K2TeI2Br2 (P42/mnm) | WC (remark: doubtful: it includes the strain energy of another functional's geometry) | energy relative to the Fmmm order: 11.36 meV/atom
Sr2Cr2O5 (Pmmm), spins alternating (001) planes | r2SCAN (remark: doubtful) | net moment: 0.1 μB/atom